Formula & Symmetry & Functional & Distance to the next valence band of its spin [eV] \\
\hline
Cd$_{4}$MnTe$_{5}$ & No. 82 & r2SCAN+rVV10 & 0.00 \\
CuSn(SO$_{4}$)$_{2}$ & No. 2 & DFT-r2SCAN & 0.44 \\